According to r2SCAN ΔSCF on r2SCAN+rVV10 geometries, a surface O atom (bonded to 2 Hf; accepting an H bond from N; 0.6 Å below the adsorbate-free surface's top heavy atom) beside reacted Zr(NMe2)4 (turned into C8H26N4Zr (with H2 from the slab, on O)) on hydroxylated monoclinic HfO2(001) surface (7.6 bridging OH/nm²) (coverage 0.95 × 10¹⁴ cm⁻²) (remark: its lab check passed, but had no case like this; other products may be lower) has an O 1s binding energy (referenced to the vacuum level of the adsorbate-free surface, calibrated to one measured line) of 534.52 eV, a binding energy offset of the oxygen 1s photoemission peak from the substrate's own peak of -0.78 eV, an initial-state component of the O 1s binding energy shift with respect to the substrate line of -0.69 eV and a relaxation contribution to the O 1s chemical shift with respect to the substrate peak of -0.09 eV.